{"compound": "CaYZn4", "space_group": "Immm, no. 71", "method": "r2SCAN", "remark": "metallic, and in good metals electrons carry most of the heat", "bulk over shear modulus": 1.66, "longitudinal sound speed [km/s]": 4.56, "transverse sound speed [km/s]": 2.63, "mean sound speed [km/s]": 2.92, "Debye temperature [K]": 318, "minimum lattice thermal conductivity [W/(m K)]": 0.73}
{"compound": "Li5SbO4", "space_group": "P2_1/m, no. 11", "system": "121Sb Mössbauer parameters", "method": "r2SCAN", "isomer shift against InSb (Sb) [mm/s]": -1.07, "quadrupole coupling (Sb) [mm/s]": 15.53, "field gradient Vzz (Sb) [×10²¹ V/m²]": -35.4, "field gradient's asymmetry (Sb)": 0.21}